Calculated properties

crystal  symmetry  case  functional  remark  result
clean TiSi<sub>2</sub>(001) with the C54 structure  -  reaction [C4H9O3P]H* + HfCl4 → [C4H9O3P]HfCl3* + HCl at a full inhibitor layer of butylphosphonic acid (bound by BuPO3H2 → PC4H10O3* + H*; 3.8 per nm²), 1.57 nm² cell  rev-vdW-DF2//r2SCAN+rVV10  not checked against measurements; a chelated product may be lower; the slab has a lower form  energy change of reaction from isolated reactants to adsorbed products -0.56 eV; reaction energy from the separated reactants to the separated products -0.71 eV
monoclinic InGaZnO<sub>4</sub>  P2/m  Pt substituting for Ga, Ga and Zn ordered in rows, charge +2, spin 1/2, about C1 symmetry, nucleus: O with 1 Pt at 1.91 Å, 1 Ga at 1.93 Å and 1 Zn at 2.11 Å, 1.91 Å from the atom with the most spin  DD-PBE0 on HSE06 geometries  -  Fermi contact hyperfine coupling a<sub>iso</sub> of ¹⁷O -33.0 MHz; ¹⁷O anisotropic HFCC A<sub>aniso</sub> (A∥ = A<sub>iso</sub> + 2A_aniso) -22.7 MHz; electric quadrupole interaction constant eQV_zz/h of O-17 9.93 MHz; net spin within the atom's Voronoi cell 0.128 electrons
SiCHCH<sub>2</sub>* → CH<sub>2</sub>CH* + Si* on Cu(111)  -  -  harmonic transition-state theory on optB88-vdW//rev-vdW-DF2  the same calculation in rev-vdW-DF2 missed its lab check on barriers; the saddle has no imaginary mode on a rigid slab  log10 k<sub>fwd</sub> (s⁻¹) at 200 °C 1.8; log10 k<sub>fwd</sub> (s⁻¹) at 300 °C 3.5; log10 k<sub>fwd</sub> (s⁻¹) at 400 °C 4.7; common logarithm of the rate constant of the back reaction in s⁻¹ per site, at 300 °C and unit coverages 12.3
beta-Si3N4  P63/m  C on N's site next to interstitial O, in its lowest form at each charge  HSE06  not checked against measurements  change in charged-state formation energy at E<sub>F</sub> = VBM, q = -1, hydrostatic ΔV/V = -1.5% 95 meV; change in charged-state formation energy at E<sub>F</sub> = VBM, q = -1, hydrostatic ΔV/V = +1.5% -99 meV; strain-induced shift in formation energy under -2% in-plane biaxial strain on (001), q = -1, E<sub>F</sub> = E<sub>VBM</sub> 0 meV; strain-induced shift in formation energy under +2% in-plane biaxial strain on (001), q = -1, E<sub>F</sub> = E<sub>VBM</sub> -31 meV; change in defect formation energy at -1% strain under uniaxial stress along [100] for charge state -1, most favorable orientation, Fermi level at the VBM -49 meV; change in defect formation energy at +1% strain under uniaxial stress along [100] for charge state -1, most favorable orientation, Fermi level at the VBM -33 meV
aqueous cleavage of the Ge-H bond of GeH(GeH3)2-H (a cluster model of germanium) by F⁻ with NH4⁺  -  3 further explicit waters, etchant at 1 mol/L, its parts already together, direct path with no adduct  ωB97M-V/C-PCM//B3LYP-D4  this method missed its lab check  ΔG<sub>RC</sub> relative to isolated reactants (T = 25 °C) 47.6 kJ mol⁻¹; Gibbs energy of the activated complex minus that of the isolated reactants at 25 °C (Ge–F formation and Ge–H rupture with transfer of hydrogen) 163.6 kJ mol⁻¹; Gibbs free energy of the product complex relative to the separated reactants at 25 °C 41.4 kJ mol⁻¹
surface reaction CH<sub>3</sub>CCCCH<sub>2</sub>* + O* ⟶ CH<sub>3</sub>CCCCH* + OH* on the Mo(110) slab  -  -  RPBE//rev-vdW-DF2  not checked against measurements  energy of reaction with all species adsorbed separately 0.55 eV
additional potassium atom in the amorphous In<sub>2</sub>O<sub>3</sub> matrix  -  charge +1, mean over cells  HSE06 on r2SCAN geometries  not checked against measurements; a learned potential made the glass  E<sub>m</sub> for migration 10 Å away from the lowest-energy site 2.95 eV
isolated Be⁰–Al⁰ atom pair  -  lowest electronic state found, relative to the separate atoms  scalar-relativistic ωB97M-V  not checked against measurements  potential energy of interaction with the atoms 2 Å apart 0.159 eV; potential energy of interaction with the atoms 2.2 Å apart -0.326 eV